Formula  Space group  System  Method  Result
Mo3Co  P4/mmm, No. 123  using the Fe3Co cell parameters  LDA (VWN)  mean density of states in a window of roughly ±0.2 eV centred on E_F 1.196 states/eV per atom; Fermi velocity averaged over the Fermi surface 3.750 10⁵ m/s; spin polarization around the Fermi energy -8.93 %; largest local magnetic moment (spin contribution) 0.598 Bohr magnetons
CaFe2P2  I4/mmm  on the lattice of BaFe2P2  DFT (PBE)  mean density of states in a window of roughly ±0.2 eV centred on E_F 0.639 states/eV per atom
Ta2W2Mo3  C2/m, No. 12  (001)-plane biaxial strain: -2.4%  BLYP  mean density of states in a window of roughly ±0.2 eV centred on E_F 0.494 states/eV per atom
TaNbN2  P-6m2, No. 187  ε_biax = +2% in the (0001) plane, all other strains zero  DFT (PBE)  mean density of states in a window of roughly ±0.2 eV centred on E_F 0.211 states/eV per atom; Fermi velocity averaged over the Fermi surface 4.365 10⁵ m/s; E_strain 20.27 meV per atom; average in-plane normal stress (+ tensile, − compressive) 15.00 GPa